Calculated properties

crystal; space group; theory; stiffness coefficient c46 [GPa]
monoclinic BaSrSiS4; P2_1/m, #11; r2SCAN+rVV10; -3.8